Simulation summary

1. F-doped ZnO (P63mc, 2.78% of O sites substituted, 1.2×10²¹ cm⁻³), periodic charge-neutral doping, pristine r2SCAN lattice constants, SOC not included: TASK on r2SCAN geometries (remark: not checked against measurements) EF relative to the CB edge (undoped host, rigid bands, equal number of added electrons) 1.139 eV, DOS at the Fermi level in the rigid-band approximation (undoped host, same electron density) 2e+21 per eV per cm³
2. crystalline InGaZnO₄ (R3m) containing 4.9×10²⁰ cm⁻³ of substitutional Ti on 4% of the Ga positions, Ga and Zn on separate crystal planes, periodically arranged neutral dopants, cell fixed to the undoped r2SCAN one, spin-orbit interaction omitted: LAK on r2SCAN geometries (remark: not checked against measurements) Fermi energy EF above the conduction-band minimum (CBM) 0.746 eV
3. Bi-doped 3C-SiC (F-43m) with 3.7% of the Si sites substituted (1.8×10²¹ cm⁻³), periodic charge-neutral doping, pristine r2SCAN lattice constants, SOC not included: HSE06 on r2SCAN geometries (remark: not checked against measurements) Fermi energy measured from the bottom of the conduction band in the dopant-free host with as many added electrons and a uniform neutralizing background 0.745 eV
4. heavily hafnium-doped β-Ga₂O₃ (C2/m) with dopants occupying 4.17% of the gallium sites (1.6×10²¹ atoms/cm³), charge-neutral periodic doping, site bonded to 6 oxygen atoms, cell fixed to the undoped r2SCAN lattice, dopant site symmetry m, no spin-orbit interaction: r²SCAN (remark: not checked against measurements) EF relative to the CB edge (undoped host, rigid bands, equal number of added electrons) 1.358 eV, DOS at the Fermi level in the rigid-band approximation (undoped host, same electron density) 2.3e+21 per eV per cm³